Calculated properties

| crystal | case | method | remark | result |
|---|---|---|---|---|
| amorphous In-Ga mixed oxide with a molar In-to-Ga ratio of 1:5 | H that isn't a hydroxyl's at interstitial H (charge 0; with a neutral H atom or a hole on O) | HSE06 on r2SCAN geometries | not checked against measurements; a learned potential made the glass; such forms are almost never the stable ones; most sites aren't minima in HSE06 | average isotropic ¹H HFCC for 5 sites 1248 MHz; lowest of 5 site values of the isotropic ¹H hyperfine parameter 1111 MHz; isotropic part of the ¹H hyperfine tensor (highest value among 5 sites) 1347 MHz; ¹H isotropic HFCC std. dev. (1σ, 5 sites) 91 MHz |
| amorphous InGaZnO4 with a low mass density of 4.75 g cm⁻³ | H atom (no metal; nearest O at 2.59 and 3.43 Å; H at 0.747 Å) at an O vacancy holding two H (charge +1; as H2; the missing O was bonded to 1 Ga and 2 Zn; nearest metals Ga at 1.8 Å, Zn at 2.6 Å, Zn at 2.8 Å, In at 3.1 Å and Ga at 3.7 Å) | LAK on r2SCAN geometries | not checked against measurements; a learned potential made the glass; the structure isn't a minimum in HSE06; this form is never the stable one in HSE06 | ¹H isotropic hyperfine parameter a 5.2 MHz; ¹H HFCC (smallest-magnitude principal component) 3.8 MHz; middle eigenvalue of the ¹H hyperfine matrix (ordered by magnitude) 4.5 MHz; strongest principal hyperfine coupling to the hydrogen-1 nucleus 7.4 MHz |